Simulation summary

Formula  Symmetry  Theory  Result
Mn3CoPt2Ni2  C2/m  DFT (PBEsol)  mean bond length at the Co site for 12-fold coordination 2.609 Å; mean bond length at the Mn site for 12-fold coordination 2.609 Å
Hf3CoRu2B3 (hafnium cobalt ruthenium boride)  Amm2, #38  DFT (PBEsol)  mean bond length at the Co site for 12-fold coordination 2.570 Å